Q: What does GGA-PBEsol give for Zn₆NbTi₅ (0 0 1) [Immm] (5.9 Å thick layer) (remark: doubtful)?
A: The magnetic moment is 0.14 μB/atom.

Q: What does HSEsol give for Ni₃Pt [I4/mmm]?
A: The magnetic moment is 0.76 μB/atom.
In experiments on Ni0.75Pt0.25 (alloy), the saturation moment per atom is 0.44 μB.

Task: estimate the GGA-PBEsol result for Fe₂MnF₈ (1 0 1) [I4̄2m] (8.7 Å thick layer) (remark: not the ground state).
Answer: magnetic moment 1.22 μB/atom

Task: estimate the GGA-PBEsol result for orthorhombic barium vanadium sulfide (0 1 0) (5.7 Å thick layer).
Answer: magnetic moment 0.10 μB/atom

Task: estimate the BEEF-vdW result for MnMgSi [P4/nmm].
Answer: magnetic moment 0.58 μB/atom

Task: estimate the HSE result for a film with its surfaces parallel to the (110) planes of Pt₃Ru (approximately 10 Å thick, {100} in cubic notation, with gold replacing the outermost platinum).
Answer: magnetic moment 0.54 μB/atom

Task: estimate the GGA-PBEsol result for a film with its surfaces parallel to the (101) planes of Ru₅TaSi₄ (approximately 9 Å thick, indexed in the ordered unit cell, with Co on the outermost Ru sites).
Answer: magnetic moment 0.03 μB/atom

Task: estimate the HISS result for CeAgCd2 [Fm-3m].
Answer: magnetic moment 0.26 μB/atom

Task: estimate the r²SCAN result for Al₃Ag₃Co₂ (0 1 0) [Cm] (7.2 Å thick layer).
Answer: magnetic moment 0.40 μB/atom

Q: What does DFT-LDA give for Ni₂PtCo₂ [R3̄m]?
A: The magnetic moment is 0.99 μB/atom.

Task: estimate the r²SCAN result for a film with its surfaces parallel to the (101̄1) planes of MoTa₆ (approximately 8 Å thick, {653} in cubic notation, with vanadium replacing the outermost tantalum).
Answer: magnetic moment 0.27 μB/atom

Q: What does r²SCAN give for AlCo₃Sc₂ (101̄0) [P6₃/mmc] (4.3 Å thick layer)?
A: The magnetic moment is 0.60 μB/atom.

Q: What does GGA-PBEsol give for FeMoCr₂Ta₂ [C2/m]?
A: The magnetic moment is 0.30 μB/atom.

Task: estimate the GGA-PBEsol result for Pt₂CrV [P4/mmm] (remark: doubtful).
Answer: magnetic moment 0.27 μB/atom

Q: What does r2SCAN+rVV10 give for RhMnTiHf (1 1 0) [P4mm] (4.4 Å thick layer) (remark: doubtful)?
A: The magnetic moment is 0.48 μB/atom.

Q: What does r²SCAN give for Fe₆MgCaO₁₀ [Amm2]?
A: The magnetic moment is 1.56 μB/atom.

Task: estimate the r2SCAN+rVV10 result for a sheet of MnS2 [P63mc] (1 layer).
Answer: magnetic moment 1.00 μB/atom

Q: What does HSE give for Sm₆O₆TeS₂ [P3̄1m]?
A: The magnetic moment is 2.00 μB/atom.

Q: What does HSE give for Al₄Cu₅Co (0 1 0) [C2/m] (7.9 Å thick layer)?
A: The magnetic moment is 0.19 μB/atom.

Task: estimate the r²SCAN result for a film with its surfaces parallel to the (101̄0) planes of Ga₂MnMg₆ (approximately 14 Å thick, indexed in the ordered unit cell, with Sn on the outermost Ga sites).
Answer: magnetic moment 0.40 μB/atom

Q: What does SOGGA give for the (100) surface of U2Fe2Sn [P4/mbm] (7.2 Å film)?
A: The magnetic moment is 0.33 μB/atom.

Task: estimate the DFT-LDA result for Ti₂V₂O₇ (0 1 0) [P1̄] (5.0 Å thick layer).
Answer: magnetic moment 0.36 μB/atom

Task: estimate the HSEsol result for Ni₅FeMn₄ [C2/m].
Answer: magnetic moment 2.41 μB/atom

Q: What does r²SCAN give for Rh₄FeSi₂ (101̄1) [R3̄m] (10.4 Å thick layer)?
A: The magnetic moment is 0.66 μB/atom.

Q: What does PBEsol+SOC give for Ni₂CeGe₂ [I4/mmm]?
A: The magnetic moment is 0.01 μB/atom.

Q: What does HSE give for a 2D slab of nickel chloride [P6₃mc] (1 monolayer)?
A: The magnetic moment is 0.67 μB/atom.

Task: estimate the HSE result for Co₈Rh₅Ir [C2].
Answer: magnetic moment 1.60 μB/atom

Q: What does r²SCAN give for B2 CoTi?
A: The magnetic moment is 0.44 μB/atom.

Q: What does HSE give for delafossite CuSmO₂?
A: The magnetic moment is 1.25 μB/atom.

Task: estimate the r2SCAN+rVV10 result for PtPd₃CoFe₅ [Pmm2].
Answer: magnetic moment 1.89 μB/atom

Q: What does r²SCAN give for VInCsCl₆ (112̄0) [P312] (9.8 Å thick layer) (remark: not the ground state; doubtful: the cell's symmetry or starting geometry may have kept it from a lower structure)?
A: The magnetic moment is 0.26 μB/atom.

Task: estimate the r²SCAN result for the (110) surface of Fe3Al2B2 [Cmmm] (5.7 Å film).
Answer: magnetic moment 0.76 μB/atom